Calculations on La5Ga2 in Ibam with r²SCAN+SOC yield a density of states within about 0.4 eV of the Fermi level of 1.077 states/eV per atom.

Calculations on a neutral Ba vacancy (13-fold site) in Ba4BiTeO in Cmcm (28-atom cell) with SOGGA11 yield a density of states within about 0.4 eV of the Fermi level of 0.429 states/eV per atom.

With TPSS, we obtain for a C_i^{×} center in Zr2TiMoC4 in R3m (cell size N_atoms = 32) a density of states within about 0.4 eV of the Fermi level of 0.258 states/eV per atom.

Calculations on Mn4Co5Ga in P4/mmm with r²SCAN+rVV10 yield a density of states within about 0.4 eV of the Fermi level of 0.742 states/eV per atom, a spin polarisation near the Fermi level of 49.13 % and a largest spin moment on one atom of 3.117 μB.

Calculations on a P_B^{×} center in InBPAs in Pmm2 (cell size N_atoms = 32) with PBEsol yield a density of states within about 0.4 eV of the Fermi level of 0.212 states/eV per atom.

Calculations on an Al_Ni center in Rh2PtNi in P4/mmm (1-in-8 replacement) with r²SCAN yield a density of states within about 0.4 eV of the Fermi level of 1.127 states/eV per atom, a spin polarisation near the Fermi level of -32.01 %, a net spin moment of the cell of 14.91 μB and a largest spin moment on one atom of 0.998 μB.

With BEEF-vdW, we obtain for a Vac_Ir^{×} center (site 2 of 3) in Sr2Ir4ZnSn3 in P-4m2 (cell size N_atoms = 30) a density of states within about 0.4 eV of the Fermi level of 0.479 states/eV per atom.

Calculations on a Te_S center (site 2 of 3) in PdNb2S6 in C2/m (1-in-18 replacement) with mBEEF yield a density of states within about 0.4 eV of the Fermi level of 0.126 states/eV per atom.

Calculations on an As_P center in CaRh2P2 in I4/mmm (25% As doping) with HSE06 yield a density of states within about 0.4 eV of the Fermi level of 0.400 states/eV per atom.

With PBEsol, we obtain for a Fe_Ir center in Cu3Au-type VIr3 (16.7% Fe doping) a density of states within about 0.4 eV of the Fermi level of 0.744 states/eV per atom, a spin polarisation near the Fermi level of -21.72 %, a net spin moment of the cell of 0.931 μB and a largest spin moment on one atom of 1.291 μB.

Calculations on a Cd_Sn center (5-fold site) in Ca2Pt4AuSn3 in C222 (1-in-9 replacement) with r²SCAN yield a density of states within about 0.4 eV of the Fermi level of 0.391 states/eV per atom.

With LDA, we obtain for a Pt_In center (6-fold site) in In3Se4 in R-3m (1-in-12 replacement) a density of states within about 0.4 eV of the Fermi level of 0.157 states/eV per atom.

With rSCAN, we obtain for LaIrSiP in P4/nmm a density of states within about 0.4 eV of the Fermi level of 0.317 states/eV per atom.

Calculations on Cu2RhTi2Al in I4/mmm with rMS-RPBEl yield a density of states within about 0.4 eV of the Fermi level of 0.794 states/eV per atom.

Calculations on Au2Ag7Sn3 in Amm2 with HSE06 (remark: doubtful) yield a density of states within about 0.4 eV of the Fermi level of 0.275 states/eV per atom.

With r²SCAN+SOC, we obtain for a P_Au^{×} center in Ba3Au2Zn2P4 in P-3m1 (cell size N_atoms = 33) a density of states within about 0.4 eV of the Fermi level of 0.169 states/eV per atom.

With r²SCAN, we obtain for a Mn_Co center (next to 9 Co, 1 Fe and 2 Ni) in FeCo7Ni2 in P-1 (1-in-21 replacement) a density of states within about 0.4 eV of the Fermi level of 0.832 states/eV per atom, a spin polarisation near the Fermi level of -68.51 %, a net spin moment of the cell of 52.53 μB and a largest spin moment on one atom of 3.471 μB.

Calculations on Nb2IrAl3 in P6_3/mmc with r²SCAN+SOC yield a density of states within about 0.4 eV of the Fermi level of 0.507 states/eV per atom.

With HISS, we obtain for Ti2Al in I4/mmm a density of states within about 0.4 eV of the Fermi level of 0.450 states/eV per atom.

Calculations on Ta3TiSi4 in Cmc2_1 with v2-sregTM yield a density of states within about 0.4 eV of the Fermi level of 0.507 states/eV per atom.

Calculations on a neutral Ca vacancy in SrCaAg2 in Pmma (32-atom cell) with HSE06 yield a density of states within about 0.4 eV of the Fermi level of 0.464 states/eV per atom.

With r²SCAN+rVV10, we obtain for a Fe_Pt center in BaMgPt2Al in I-4m2 (1-in-10 replacement) a density of states within about 0.4 eV of the Fermi level of 0.459 states/eV per atom, a spin polarisation near the Fermi level of -4.17 %, a net spin moment of the cell of 2.785 μB and a largest spin moment on one atom of 2.963 μB.

With r²SCAN, we obtain for a Vac_Ni^{×} center in NiAg2Zn5 in I4/mmm (cell size N_atoms = 32) a density of states within about 0.4 eV of the Fermi level of 0.258 states/eV per atom.

With BEEF-vdW, we obtain for a Va_Ta^{×} center (site 1 of 2) in Ta4VMoC4 in P-1 (cell size N_atoms = 30) a density of states within about 0.4 eV of the Fermi level of 0.436 states/eV per atom.